DFT results

[DFT-r2SCAN] RbCdHfF7 (space group Cmcm): formation energy per atom = -3.45 eV atom⁻¹
[r2SCAN+rVV10] CsCr2S2F (space group P4/mmm): formation energy per atom = -1.38 eV atom⁻¹
[optB86b-vdW] BiBO3 (space group R-3c): formation energy per atom = -1.98 eV atom⁻¹
[r2SCAN+rVV10] HgCdS2 (space group R3m): formation energy per atom = -0.49 eV atom⁻¹
[r2SCAN+rVV10] Tl2Zr(BO3)2 (space group P-3): formation energy per atom = -2.47 eV atom⁻¹
[r2SCAN+U] Li2Ni3RuO8 (space group No. 12): formation energy per atom = -1.33 eV atom⁻¹
[r2SCAN+D4] C2N4Se2 (space group No. 12): formation energy per atom = 0.49 eV atom⁻¹
[r2SCAN+rVV10] HgAu2O2 (space group C2/c): formation energy per atom = -0.13 eV atom⁻¹